Calculated properties

* Si(111) surface with its remaining dangling bonds terminated by H, reaction CH3* + H* → CH4(g) (recombinative desorption) at two neighbouring top atoms (Si-CH3 and Ge-H), 1.15 nm² slab cell: rev-vdW-DF2//r2SCAN+rVV10 (remark: r2SCAN+rVV10 missed its lab check on barriers; a state with two lone dangling bonds may have a lower, spin-polarized form) activation energy 2.59 eV, reverse reaction barrier relative to the adsorbed product state 0.89 eV
* cyclo[CH(SiI)CHCHCHCH](ads) on TiSi(210) (Si-terminated, axis convention b < c < a): RPBE//rev-vdW-DF2 (remark: the same calculation in rev-vdW-DF2 missed its lab check) reaction energy of formation from gaseous HI, SiH<sub>4</sub>, CH<sub>4</sub> and H<sub>2</sub> 5.66 eV
* reaction W(CH3)2* + H* → W(CH3)* + CH4* on tetragonal WSi2(112): non-spin-polarized r2SCAN+rVV10//rev-vdW-DF2 (remark: the same calculation in rev-vdW-DF2 missed its lab check; these minima needn't be the lowest) forward energy barrier measured from the nearest reactant-side minimum along the reaction path 0.113 eV, reverse barrier height measured from the first local minimum past the saddle point 0.906 eV
* bare NiAl(110), P atom (bonded to 2 Ni and 2 Al of the surface) of reacted PCl3 (split into P (on Al and Ni) and 3 × Cl (on Al and Ni)), coverage 1.08 per nm²: RPBE ΔSCF on r2SCAN+rVV10 geometries (remark: not checked against measurements; other products may be lower) phosphorus 2p3/2 core-electron binding energy shift (ΔCEBE) from P bonded to 3 Cl in gaseous PCl<sub>3</sub>, after addition of the work function of the surface without adsorbate -7.04 eV
* gas-phase reaction Rh(MeCp)(cod) + H2 → RhH(cod) + MeCpH, cod: 1,5-cyclooctadiene: PBE0-D3(BJ) (remark: not checked against measurements; the saddle lies below the separated products; oxidative addition wasn't searched) single-step enthalpy of the transition state relative to separated reactants at 298 K 140.3 kJ mol⁻¹, ΔS<sub>act</sub> at 298 K, 1 bar (one step, reactants at infinite separation) -113 J/(mol K)
* S_i (within the layer) in free-standing single-layer TiS<sub>3</sub>: HSE06 hybrid DFT (remark: the same atoms are lower as another defect; such sites, shapes and spins missed their lab check) μ<sub>spin</sub>, net, at charge +2 0.0 μB, μ<sub>spin</sub>, net, at charge +1 1 μB, μ<sub>spin</sub>, net, at charge 0 0.0 μB
* aqueous cleavage of the Si-Ge bond of Si(OSiH3)(GeH3)2-GeH3 (a cluster model of SiGe under its native oxide) by F⁻, 3 additional explicit water molecules, 1 M etchant, associative mechanism: ωB97M-V/SMD//B3LYP-D4 (remark: this method missed its lab check; no saddle was found, so a constrained structure stands in for it) ΔG<sub>TS2</sub> relative to the free reactants (Si-Ge breaking, T = 25 °C) 44.1 kJ mol⁻¹
* zircon-type HfSiO<sub>4</sub>, fluorine–hydrogen complex (F<sub>O</sub>–H<sub>i</sub>), charge 0, atom: Si with 1 H at 1.45 Å, 3 O at 1.64 to 1.65 Å and 1 F at 2.10 Å, 1.5 Å from the defect: PBEsol ΔSCF on r2SCAN geometries (remark: such values missed their lab check; the frozen core may make Si's shifts 10 to 20% too large) Si 2p core-level shift relative to the perfect crystal -0.50 eV
* extra N atom at an interstitial site in an amorphous SiO<sub>2</sub> stack between TiN(001) electrodes, O-enriched by 1.7 per nm², 2.0 Å from the outermost atomic plane of the electrode at interface 1, 8.6×10¹³ cm⁻²: LAK (remark: one site in one model; another form of the defect shifts it differently; only its sign was checked against measurements) Δφ<sub>bn</sub> (positive if EWF rises) 0.25 eV
* pseudomorphic Nb overlayer on Pd(100): rev-vdW-DF2 (remark: the same calculation in r2SCAN+rVV10 missed its lab check on wetting; the program warned about an electronic state) −E<sub>ads</sub> per atom for the first monolayer, relative to free atoms (positive = bound) 7.27 eV
* Al/Co-terminated CoAl(110) with adsorbed CH<sub>2</sub>NCCH: detailed balance with unit sticking on r2SCAN+rVV10//rev-vdW-DF2 (remark: the same calculation in rev-vdW-DF2 missed its lab check on binding energies; the slab's lower magnetic state isn't used) log10 k<sub>des</sub>(200 °C) in s⁻¹ -22.1, log10 k<sub>des</sub>(300 °C) in s⁻¹ -14.9, log10 k<sub>des</sub>(400 °C) in s⁻¹ -9.9
* tetragonal (P42/nmc) ZrO2 with Si on 6.25% of the cation sites and uncompensated vacancies on 3.12% of the O sites, stress-free, one quasi-random Zr30Si2O62 cell: r2SCAN+rVV10 (remark: not checked against measurements) Hill bulk modulus, B<sub>H</sub> 184 GPa, G<sub>VRH</sub> 53 GPa
* gas-phase dissociative electron attachment e⁻ + APTES → CH3CH2OSi(CH2CH2CH2)(OCH2CH3)2⁻ (rearranged) + NH2, parent molecule: (3-aminopropyl)triethoxysilane: ωB97M-V//ωB97X-D3(BJ) (remark: not checked against measurements) 0 K thermochemical limit for the reaction 2.35 eV
* dissociative electron attachment to gas-phase SbBr<sub>2</sub>(NH<sub>2</sub>) producing SbBr<sub>2</sub>⁻ and NH<sub>2</sub>: r2SCAN-D4//ωB97X-D3(BJ) (remark: not checked against measurements; a ground state's spin is unsure) 0 K thermochemical limit for the reaction 0.63 eV
* gaseous CoS2, name: cobalt disulfide: ωB97M-V//ωB97X-D3(BJ) (remark: a ground state's spin is unsure) S 3p weight in the excess-electron MO of the relaxed anion 95 %, proportion of the additional electron's orbital in the relaxed negative ion not described by the free atoms' occupied shells 5 %, √⟨r²⟩ of the excess-electron orbital at the anion's equilibrium structure 2.3 Å
* beta-Si<sub>3</sub>N<sub>4</sub> in No. 176, zirconium on the silicon site (ZrSi), direction-averaged, at a neutral defect density of 1e20 cm^-3: r2SCAN + T-matrix and Boltzmann transport (remark: this method missed its lab check; may not be converged in the phonon mesh; this method makes the pure crystal's conductivity far too high) lattice thermal conductivity κ<sub>L</sub> at 300 K in the mass-only approximation for defect scattering 103 W/(m·K), κ<sub>L</sub> (300 K, defect IFC perturbation only) 92.7 W/(m·K)
* rutile TiO2, (101) film at +1% biaxial strain, space group P1, the ideal rutile cell's axes: DFT (PBEsol) (remark: the same calculation in r2SCAN+rVV10 missed its lab check; its symmetry isn't settled; r2SCAN+rVV10 missed a lab check of how strain shifts anatase's soft mode; undoped rutile TiO2 comes out much too soft) soft-mode frequency along the a axis 79 1/cm, soft-mode frequency along the b axis 96 1/cm, soft-mode frequency along the c axis 79 1/cm, soft-mode share of the a-axis lattice permittivity 0.23, soft-mode fraction of the ionic dielectric constant along b 0.21, fraction of the c-axis ionic permittivity due to the soft mode 0.86
* the gas-phase reaction WCl5 + SiH4 → WHCl4 + SiH3Cl: PBE0-D3(BJ) (remark: not checked against measurements; spin-orbit coupling is treated only roughly) 298 K reaction enthalpy 5.8 kJ mol⁻¹, ΔS<sub>rxn</sub> at 298 K and 1 bar 35 J/(mol K)
* a free-standing (101) film of 8 cation layers cut from non-polar orthorhombic (Pbcn) Hf0.5Zr0.5O2, indexed on a 4.9 × 5.7 × 5.2 Å cell, Hf and Zr in alternate planes, bare: r2SCAN on r2SCAN+rVV10 geometries (remark: not checked against measurements; it may have no barrier to the lower form; only metastable) surface energy σ (mean of both faces) 1.6 J m⁻², total energy relative to the bulk m-phase (P21/c) 618.9 meV per cation, vacuum-level difference ΔE<sub>vac</sub> between the two sides (absolute value) 0.92 eV
* gaseous AlCl(NH2)2⁻, doublet, anion of: diamidochloroaluminium: ωB97X-D3(BJ) (remark: the ion is at best metastable) zero-point energy 1.391 eV, lowest harmonic vibrational frequency 139 1/cm, highest vibrational frequency in the harmonic approximation 3646 1/cm
* the reaction CHC* + O* → C2* + OH* on Ir(211): harmonic transition-state theory on RPBE//rev-vdW-DF2 log10 k<sub>fwd</sub> (s⁻¹ per site, unit coverages) at 200 °C -11.6, log10 k<sub>fwd</sub> (s⁻¹ per site, unit coverages) at 300 °C -7.3, log10 k<sub>fwd</sub> (s⁻¹ per site, unit coverages) at 400 °C -4.2, common logarithm of the rate constant of the back reaction in s⁻¹ per site, at 300 °C and unit coverages -2.9
* amorphous oxide of In and Ga in the atomic ratio 1:5, Ga atom (bonded to 4 O; 3.87 Å from the defect) at an O vacancy (charge +2; the missing O was bonded to 1 In and 2 Ga; nearest metals Ga at 2.0 Å, In at 2.4 Å, Ga at 2.5 Å, Ga at 3.4 Å and Ga at 3.7 Å): r2SCAN meta-GGA (remark: such values missed their lab check; a learned potential made the glass; the structure isn't a minimum in HSE06; includes a lasting rearrangement of the glass; the sign means little, as η is near 1) ⁷¹Ga quadrupolar coupling constant C_Q 21.5 MHz, electric-field-gradient (EFG) asymmetry η 0.92
* aqueous C2F3O2⁻, singlet; ligand, in any protonation state: trifluoroacetate: B3LYP-D4/C-PCM with 12 explicit outer waters average number of HBs donated to the outer solvating waters 0.0, mean H-bond count with outer waters (solute as acceptor) 4
* wurtzite ZnO in P63mc, F on O's site, charge +1, no free-carrier scattering, 1e20 defects/cm³: r2SCAN + T-matrix and Boltzmann transport (remark: this method missed its lab check on dopants that give free carriers; the defect's scattering is probably a little low) average inverse relaxation time for phonon-defect scattering at 1.5 THz 0.60 ns⁻¹, average inverse relaxation time for phonon-defect scattering at 2 THz 3.2 ns⁻¹, average inverse relaxation time for phonon-defect scattering at 3 THz 32 ns⁻¹, average inverse relaxation time for phonon-defect scattering at 4 THz 26 ns⁻¹